Simulation summary

r²SCAN molecular dynamics run on Si(100)-(2×1), with one H on each dimer atom, after 6.8 exchanges per nm² of H for F, one impact of a neutral 25 eV Ar atom, incident along the normal, aimed at a point 0.1 Å from the highest Si atom, on a line that passes 0.59 Å from F 1.5 Å above the top and 0.10 Å from Si at the top, slab at 0 K, depths below the host's highest atom, negative above it (remark: one trajectory, not a mean) finished: total kinetic energy of the slab atoms after 42.3 fs = 15.50 eV, total kinetic energy of the slab atoms after 61.7 fs = 15.53 eV, total kinetic energy of the slab atoms after 101.8 fs = 11.12 eV, total kinetic energy of the slab atoms after 141.9 fs = 5.83 eV, total kinetic energy of the slab atoms after 210.9 fs = 6.67 eV, total kinetic energy of the slab atoms after 243.9 fs = 7.05 eV